Simulation summary

According to r2SCAN+rVV10, a neutral In atom on Al's site in H-covered AlN(0001) (H on three top atoms in four, 1.00 nm² cell) (remark: includes a rearrangement of the surface) has a mean length of the In atom's bonds to the host (in the top atomic layer (a covered site)) of 2.19 Å, a mean length of the In atom's bonds to the host (in the top atomic layer (a threefold site)) of 2.09 Å, a mean length of the In atom's bonds to the host (in the third atomic layer) of 2.12 Å and a mean length of the In atom's bonds to the host (in the fifth atomic layer) of 2.11 Å.